PBE0-D3(BJ) on r2SCAN+rVV10 geometries gives the reaction W-O + H2O → W-OH + H-O of one molecule with one W-O bond in WO3 (amorphous) (one bond chosen as representative, 1.83 Å long, coordination 6 O at the attacked W and 2 W at the leaving O, angle at that O 112°) (remark: not checked against measurements; a learned potential made the glass; other bonds change too; its cells are open ones, with large voids; the search is unsure in glasses with a metal) an initial-state energy (molecule next to the bond) referenced to the free gas and the bare glass of -1.21 eV. PBE0-D3(BJ) on r2SCAN+rVV10 geometries gives the reaction Zn-O + H2O → Zn-OH + H-O of one molecule with one Zn-O bond in ZnSnO3 (amorphous) (at one 2 Å bond chosen for a low-energy saddle point, where the Zn under attack has 4 O neighbours and the leaving O has 2 Zn and 1 Sn, its other bonds lying at 97° and 125° to this one) (remark: not checked against measurements; a learned potential made the glass; other bonds change too; the search is unsure in glasses with a metal; includes a lasting rearrangement of the glass) an initial-state energy (molecule next to the bond) referenced to the free gas and the bare glass of -0.27 eV.